{"compound": "Ta3Ge2Si4", "space_group": "C222", "system": "(001) surface, 20.0 Å film", "method": "DFT (PBE)", "density of electronic states g(E) within roughly 0.2 eV on either side of the Fermi level [states/eV per atom]": 0.557}
{"compound": "hcp Al", "space_group": "P63/mmc", "system": "(10-10)-oriented surface, 7.4 Å film", "method": "WC", "remark": "doubtful", "density of electronic states g(E) within roughly 0.2 eV on either side of the Fermi level [states/eV per atom]": 0.481}